Simulation summary

Sc3Zn2Ga (P4/mmm) | SevenNet-0 (machine-learned potential) | formation energy: -0.48 eV/atom
ScSb2S4Br (C2/m) | BEEF-vdW | transverse speed of sound in a polycrystal: 2.087 km/s | elastic Debye temperature: 232.7 K
chalcopyrite AgInSe2 (I-42d), -4.5% uniaxial strain along [110] | r²SCAN+D4 | energy relative to the unstrained cell: 6.920 meV/atom | uniaxial stress, positive in tension: -1.727 GPa
GaPO2S2 (P1) | MS2 (remark: doubtful: it includes the strain energy of another functional's geometry) | formation energy: -1.31 eV/atom
YScPd2 (Fm-3m), constrained to the YScCu2 lattice | HSE06 | density of states within about 0.2 eV of the Fermi level: 0.527 states/eV per atom | mean Fermi velocity: 7.570 10⁵ m/s
LuCoC (P42/mmc) | PBEsol | density of states within about 0.4 eV of the Fermi level: 0.638 states/eV per atom | spin polarisation near the Fermi level: -21.19 % | highest zone-centre vibration of the computed cell: 903.7 cm⁻¹ | largest spin moment on one atom: 0.376 μB
ordered BaS0.2Se0.8 (Immm), uniaxially strained by +2.4% along [010], zero transverse strain | LDA | energy relative to the unstrained cell: 6.310 meV/atom | uniaxial stress, positive in tension: 2.393 GPa
Li2MgGeTe4 (I-4) | LDA | elastic constant C33: 38.25 GPa | elastic constant C44: 12.13 GPa | Poisson's ratio (Hill average): 0.362 | longitudinal speed of sound in a polycrystal: 3.095 km/s | transverse speed of sound in a polycrystal: 1.439 km/s | elastic Debye temperature: 155.6 K
KAlO2 (P-3m1) | PBEsol+D3 | calculated band gap: 4.71 eV
antiperovskite Ca3SnO (Pm-3m), under biaxial strain of -0.75% in the (111) plane | CHGNet 0.3.0 (machine-learned potential) | energy relative to the unstrained cell: 0.576 meV/atom | mean in-plane stress, positive in tension: -0.583 GPa
Y3PdZn2 (P-3m1) | HSE06 | bulk modulus: 70 GPa
PdIn3Zn4 (P4/mmm) | HISS (remark: without LO-TO splitting) | highest zone-center phonon: 174 cm-1
MgLaPt2P2 (P-3m1), constrained to the MgLaNi2P2 lattice | HSE06 | density of states within about 0.2 eV of the Fermi level: 0.304 states/eV per atom
CsNaLiTaS4 (I-4) | LDA | formation energy: -1.36 eV/atom
ScZrN2 (P4/mmm) | HISS | calculated band gap: 0.00 eV
BaTa2O6 (P-31m) | LDA (remark: doubtful: it includes the strain energy of another functional's geometry) | formation energy: -3.35 eV/atom
RuGe (R-3m) | optB88-vdW | density of states within about 0.2 eV of the Fermi level: 1.256 states/eV per atom | mean Fermi velocity: 2.841 10⁵ m/s
SnZnSeTe (P63mc) | rVV10 | lowest optical phonon at the zone centre (negative if imaginary): 13.51 cm⁻¹
ordered TiPtSi0.25Ge0.75 (P-43m) | r2SCAN | formation energy: -1.01 eV/atom
TaCu2Al (Fm-3m) | r²SCAN+SOC | mean Fermi velocity: 3.808 10⁵ m/s
Sr4PbS5 (I4/m) | MACE-MPA-0 (machine-learned potential) | lowest optical phonon at the zone centre (negative if imaginary): 29.73 cm⁻¹
Ti3Ir2AgGaAl2 (Amm2) | HSE06 | formation energy: -0.71 eV/atom
trigonal BaSi2 (P-3m1), at p = 2 GPa | r²SCAN+D3(BJ) (remark: doubtful) | mean Fermi velocity: 5.931 10⁵ m/s
Al2LaPtGa (I4mm) | AM05 (remark: doubtful: it includes the strain energy of another functional's geometry) | formation energy: -0.86 eV/atom